DFT results

L10 MnGa (P4/mmm); PBE; density of states within about 0.2 eV of the Fermi level 0.459 states/eV per atom; mean Fermi velocity 5.383 10⁵ m/s; spin polarisation near the Fermi level -29.75 %; largest spin moment on one atom 2.835 μB
MgLa2Ge2 (P4/mbm), on the lattice of MgY2Ge2; BLYP; density of states within about 0.2 eV of the Fermi level 0.363 states/eV per atom